First-principles data

Task: estimate the DFT (r2SCAN) result for V_O in a-In-Ga-Mg-O (In:Ga:Mg = 1:1:1) (mean over sites) (remark: a learned potential made the glass; probably too shallow; leaves out levels buried in the valence band, so may be too shallow).
Answer: filled KS defect level referenced to the conduction-band minimum, charge 0 -1.09 eV

Task: estimate the DD-PBE0 result for interstitial H in amorphous Sn-Zn-O with an Sn/Zn atomic ratio of 2/1 (mean over sites) (remark: a learned potential made the glass; not checked against measurements; leaves out levels buried in the valence band, so may be too shallow; some of its traps are shallow in r2SCAN, and may ionise in a larger cell).
Answer: occupied Kohn–Sham defect level relative to the CBM, q = -1, hydroxyl beside two trapped electrons -1.68 eV

Task: estimate the DFT (r2SCAN) result for interstitial H in amorphous In-Sc-O with an In/Sc atomic ratio of 5/1 (mean over sites) (remark: a learned potential made the glass; not checked against measurements; leaves out levels buried in the valence band, so may be too shallow; some of its traps are shallow in r2SCAN, and may ionise in a larger cell).
Answer: occupied Kohn–Sham defect level relative to the CBM, q = -1, hydroxyl beside two trapped electrons -0.36 eV

Q: What does HSE06 (relaxed in HSE06) give for a V_O filled by one H in amorphous Ga-Sn-O, Ga:Sn = 1:1 (mean over sites) (remark: a learned potential made the glass; not checked against measurements; leaves out levels buried in the valence band, so may be too shallow; some of its traps are shallow in r2SCAN, and may ionise in a larger cell)?
A: The filled KS defect level referenced to the conduction-band minimum, charge -1 is -0.99 eV.